Pm-3m CoAl(100) on Fm-3m Cu(100) was studied in r2SCAN+rVV10, where its work per unit area to separate the interface into two free surfaces equals 3.88 J/m^2, its minimum distance across the interface d_min equals 2.27 Å and its work function difference (film minus the substrate) equals -0.322 eV.
The (101̄2) surface of FeMn₄Ge₃ (P3̄1m, #162) was studied in r2SCAN, where its specific surface energy equals 1.28 J/m^2.
Within r2SCAN, Al₂Pt₂Sr (I4/mmm, #139) is found to have a modulus of elasticity in shear of 34 GPa and a Young's modulus of 90 GPa.
Within r2SCAN+rVV10, Im-3m Na(110) on Pnnm NiSb2(010) is found to have a work per unit area to separate the interface into two free surfaces of 1.34 J/m^2, a minimum distance across the interface d_min of 2.70 Å and a work function difference (film minus the substrate) of -1.79 eV.
the L21 Co₂FeAl(110)/orthorhombic ZrGe₂(010) interface was studied in r2SCAN+rVV10, where its work per unit area to separate the interface into two free surfaces equals 3.42 J/m^2, its minimum distance across the interface d_min equals 2.27 Å and its work function difference (film minus the substrate) equals 0.569 eV.
a bilayer with SnS₂ on top of MoTe₂ was studied in r2SCAN+rVV10 with HSE06 band edges (remark: unreliable, as it has next to no gap; this method failed a lab check: barrier for holes), where its valence-band edge of the bottom layer above that of the top layer equals 2.25 eV.
Within r2SCAN+rVV10 with HSE06 band edges, a rhombohedral Ni₃Se₂(101̄1) contact on cubic BaZrO₃(100) (remark: this method failed a lab check: a barrier's change between two metals on one substrate) is found to have an E_c − E_F at the interface of 1.60 eV and an E_F − E_v at the interface of 3.08 eV.
Within r2SCAN+rVV10 with HSE06 band edges, a film of hexagonal ZnO(112̄0) on orthorhombic InGaN₂(100) [wurtzite (11-20)], fit 3 is found to have a valence-band edge of the film above that of the substrate of -0.964 eV and a conduction-band edge of the film above that of the substrate of -0.0366 eV.
Within r2SCAN+rVV10 with HSE06 band edges, a hexagonal SrPd₅(101̄0) contact on monoclinic La₂Si₂O₇(001) (remark: this method failed a lab check: a barrier's change between two metals on one substrate) is found to have an E_c − E_F at the interface of 2.43 eV and an E_F − E_v at the interface of 4.52 eV.
the monoclinic NbAs₂(201̄)/orthorhombic Cr₃C₂(001) interface was studied in r2SCAN+rVV10, where its work per unit area to separate the interface into two free surfaces equals 3.43 J/m^2, its minimum distance across the interface d_min equals 2.32 Å and its work function difference (film minus the substrate) equals 0.441 eV.
a film of half-Heusler LiZnP(110) on tetragonal CuGaS₂(101) was studied in r2SCAN+rVV10 with HSE06 band edges, where its valence-band edge of the film above that of the substrate equals 0.483 eV and its conduction-band edge of the film above that of the substrate equals 0.151 eV.
Within r2SCAN+rVV10 with HSE06 band edges, a cubic Ta₃Al₂C(110) contact on cubic K₂PdCl₆(110) (remark: this method failed a lab check: a barrier's change between two metals on one substrate) is found to have an E_c − E_F at the interface of 0.187 eV and an E_F − E_v at the interface of 1.95 eV.